Calculated properties

Calculations on the gas-phase reaction SbCl2 → SbCl + Cl with a collision-limit estimate on PBE0-D3(BJ) (remark: not checked against measurements) yield an upper bound on log10(k∞/s⁻¹) at 200 °C of -19.7, an upper bound on log10(k∞/s⁻¹) at 300 °C of -13.6 and an upper bound on log10(k∞/s⁻¹) at 400 °C of -9.2.
Calculations on the gas-phase reaction AlMe2(NSi2H6) → AlMe2 + NSi2H6 (NSi2H6: disilylamido) with a collision-limit estimate on CCSD(T)//PBE0-D3(BJ) (remark: not checked against measurements) yield an upper bound on log10(k∞/s⁻¹) at 200 °C of -34.5, an upper bound on log10(k∞/s⁻¹) at 300 °C of -25.1 and an upper bound on log10(k∞/s⁻¹) at 400 °C of -18.5.
Calculations on the gas-phase reaction Rh(MeCp)(C4H6) → Rh(C4H6) + MeCp (C4H6: butadiene) with a collision-limit estimate on r²SCAN-D4//PBE0-D3(BJ) (remark: not checked against measurements) yield an upper bound on log10(k∞/s⁻¹) at 200 °C of -25.6, an upper bound on log10(k∞/s⁻¹) at 300 °C of -17.4 and an upper bound on log10(k∞/s⁻¹) at 400 °C of -11.7.
Calculations on the gas-phase reaction Zr(CH2Ph)(NMe2)3 → Zr(NMe2)3 + CH2Ph with a collision-limit estimate on PBE0-D3(BJ) (remark: not checked against measurements) yield an upper bound on log10(k∞/s⁻¹) at 200 °C of -9.7, an upper bound on log10(k∞/s⁻¹) at 300 °C of -4.5 and an upper bound on log10(k∞/s⁻¹) at 400 °C of -0.8.
With a collision-limit estimate on ωB97M-V//PBE0-D3(BJ), we obtain for the gas-phase reaction AlF3(NH2Me) → AlF3 + MeNH2 (remark: not checked against measurements) an upper bound on log10(k∞/s⁻¹) at 200 °C of -2.0, an upper bound on log10(k∞/s⁻¹) at 300 °C of 1.5 and an upper bound on log10(k∞/s⁻¹) at 400 °C of 3.9.
Calculations on the gas-phase reaction Ge(acac)2 → Ge(acac) + acac (acac: acetylacetonato) with a collision-limit estimate on CCSD(T)//PBE0-D3(BJ) (remark: not checked against measurements) yield an upper bound on log10(k∞/s⁻¹) at 200 °C of -16.6, an upper bound on log10(k∞/s⁻¹) at 300 °C of -10.1 and an upper bound on log10(k∞/s⁻¹) at 400 °C of -5.5.
With a collision-limit estimate on ωB97M-V//PBE0-D3(BJ), we obtain for the gas-phase reaction HfCl(OiPr)3 → Hf(OiPr)3 + Cl (remark: not checked against measurements) an upper bound on log10(k∞/s⁻¹) at 200 °C of -40.5, an upper bound on log10(k∞/s⁻¹) at 300 °C of -30.3 and an upper bound on log10(k∞/s⁻¹) at 400 °C of -23.2.
With a collision-limit estimate on CCSD(T)//PBE0-D3(BJ), we obtain for the gas-phase reaction HfCp2Cl2 → HfCp2Cl + Cl (remark: not checked against measurements) an upper bound on log10(k∞/s⁻¹) at 200 °C of -32.5, an upper bound on log10(k∞/s⁻¹) at 300 °C of -23.9 and an upper bound on log10(k∞/s⁻¹) at 400 °C of -17.8.
Calculations on the gas-phase reaction Zn(acac)2(PMe3) → Zn(acac)2 + PMe3 (acac: acetylacetonato) with a collision-limit estimate on PBE0-D3(BJ) (remark: not checked against measurements; at the collision or kT/h limit) yield an upper bound on log10(k∞/s⁻¹) at 300 °C of 13.1.
Calculations on the gas-phase reaction TiCl(NH2)3 → Ti(NH2)3 + Cl with a collision-limit estimate on ωB97M(2)//PBE0-D3(BJ) (remark: not checked against measurements) yield an upper bound on log10(k∞/s⁻¹) at 200 °C of -31.5, an upper bound on log10(k∞/s⁻¹) at 300 °C of -23.0 and an upper bound on log10(k∞/s⁻¹) at 400 °C of -17.1.
Calculations on the gas-phase reaction Si(OMe)3(O2CH) → Si(OMe)3 + O2CH with a collision-limit estimate on ωB97M(2)//PBE0-D3(BJ) (remark: not checked against measurements) yield an upper bound on log10(k∞/s⁻¹) at 200 °C of -39.8, an upper bound on log10(k∞/s⁻¹) at 300 °C of -29.5 and an upper bound on log10(k∞/s⁻¹) at 400 °C of -22.3.
With a collision-limit estimate on PBE0-D3(BJ), we obtain for the gas-phase reaction Bi(SiH3)3 → Bi(SiH3)2 + SiH3 (remark: not checked against measurements) an upper bound on log10(k∞/s⁻¹) at 200 °C of -6.1, an upper bound on log10(k∞/s⁻¹) at 300 °C of -1.8 and an upper bound on log10(k∞/s⁻¹) at 400 °C of 1.1.
Calculations on the gas-phase reaction CH2Br2 → CHBr2 + H with a collision-limit estimate on ωB97M(2)//PBE0-D3(BJ) (remark: not checked against measurements) yield an upper bound on log10(k∞/s⁻¹) at 200 °C of -27.8, an upper bound on log10(k∞/s⁻¹) at 300 °C of -19.9 and an upper bound on log10(k∞/s⁻¹) at 400 °C of -14.4.
Calculations on the gas-phase reaction RuO2 → RuO + O with a collision-limit estimate on CCSD(T)//PBE0-D3(BJ) (remark: not checked against measurements; spin-orbit coupling is treated only roughly; a large T1 diagnostic) yield an upper bound on log10(k∞/s⁻¹) at 200 °C of -41.7, an upper bound on log10(k∞/s⁻¹) at 300 °C of -31.4 and an upper bound on log10(k∞/s⁻¹) at 400 °C of -24.2.
With a collision-limit estimate on ωB97M-V//PBE0-D3(BJ), we obtain for the gas-phase reaction CF → C + F (remark: not checked against measurements) an upper bound on log10(k∞/s⁻¹) at 200 °C of -45.8, an upper bound on log10(k∞/s⁻¹) at 300 °C of -35.1 and an upper bound on log10(k∞/s⁻¹) at 400 °C of -27.5.
Calculations on the gas-phase reaction TiCl3(StBu) → TiCl3 + StBu with a collision-limit estimate on r²SCAN-D4//PBE0-D3(BJ) (remark: not checked against measurements) yield an upper bound on log10(k∞/s⁻¹) at 200 °C of -12.6, an upper bound on log10(k∞/s⁻¹) at 300 °C of -7.1 and an upper bound on log10(k∞/s⁻¹) at 400 °C of -3.2.